Simulation summary

the aqueous cleavage of the Si-C bond of Si(OH)3-CH3 (a cluster model of a low-k organosilicate) by two HF (3 further explicit waters, etchant at 1 mol/L, its parts already together, associative path) was studied in ωB97M-V/SMD//B3LYP-D4 (remark: this method missed its lab check), where its gas-phase electronic part of the Gibbs energy barrier at 25 °C equals 84.1 kJ/mol, its continuum solvation part of the Gibbs energy barrier at 25 °C equals 14.7 kJ/mol, its zero-point part of the Gibbs energy barrier at 25 °C equals 9.6 kJ/mol, its thermal enthalpy part of the Gibbs energy barrier at 25 °C equals -4.9 kJ/mol and its entropic (-TΔS) part of the Gibbs energy barrier at 25 °C equals 64.1 kJ/mol.
the aqueous cleavage of the Si-O bond of Si(OSi(OH)3)2F-OSi(OH)3 (a cluster model of SiO2) by HF (3 further explicit waters, etchant at 1 mol/L, associative path) was studied in ωB97M-V/SMD//B3LYP-D4 (remark: this method missed its lab check), where its gas-phase electronic part of the Gibbs energy barrier at 25 °C equals 58.3 kJ/mol, its continuum solvation part of the Gibbs energy barrier at 25 °C equals -72.1 kJ/mol, its zero-point part of the Gibbs energy barrier at 25 °C equals 9.3 kJ/mol, its thermal enthalpy part of the Gibbs energy barrier at 25 °C equals -3.6 kJ/mol and its entropic (-TΔS) part of the Gibbs energy barrier at 25 °C equals 61.1 kJ/mol.
Within ωB97M-V/SMD//B3LYP-D4, Si-Si scission by H2O(l) (Si model cluster: Si(SiH3)2(OH)-SiH3) (1 further explicit water, in pure water, direct path with no adduct) (remark: this method missed its lab check) is found to have a gas-phase electronic part of the Gibbs energy barrier at 25 °C of 124.4 kJ/mol, a continuum solvation part of the Gibbs energy barrier at 25 °C of -33.4 kJ/mol, a zero-point part of the Gibbs energy barrier at 25 °C of 0.4 kJ/mol, a thermal enthalpy part of the Gibbs energy barrier at 25 °C of -3.1 kJ/mol and an entropic (-TΔS) part of the Gibbs energy barrier at 25 °C of 42.1 kJ/mol.
B–O hydrolysis by H2O(l) in borosilicate glass modeled as the B(OH)F–OSi(OH)3 cluster (associative pathway in pure water, 3 extra explicit H2O) was studied in ωB97M-V/SMD//B3LYP-D4 (remark: this method missed its lab check), where its gas-phase electronic part of the Gibbs energy barrier at 25 °C equals -22.9 kJ/mol, its continuum solvation part of the Gibbs energy barrier at 25 °C equals -7.0 kJ/mol, its zero-point part of the Gibbs energy barrier at 25 °C equals 9.7 kJ/mol, its thermal enthalpy part of the Gibbs energy barrier at 25 °C equals -3.7 kJ/mol and its entropic (-TΔS) part of the Gibbs energy barrier at 25 °C equals 53.0 kJ/mol.
Within ωB97M-V/SMD//B3LYP-D4, the aqueous cleavage of the B-O bond of [B(OH)F2-OSiH3]⁻ (a cluster model of borosilicate glass) by acid hydrolysis with H3O⁺ (3 more waters included explicitly, 1 mol dm⁻³ etchant, proceeds dissociatively) (remark: this method missed its lab check; rough, as its top isn't a saddle) is found to have a gas-phase electronic part of the Gibbs energy barrier at 25 °C of -464.1 kJ/mol, a continuum solvation part of the Gibbs energy barrier at 25 °C of 459.8 kJ/mol, a zero-point part of the Gibbs energy barrier at 25 °C of 7.0 kJ/mol, a thermal enthalpy part of the Gibbs energy barrier at 25 °C of -0.3 kJ/mol and an entropic (-TΔS) part of the Gibbs energy barrier at 25 °C of 52.1 kJ/mol.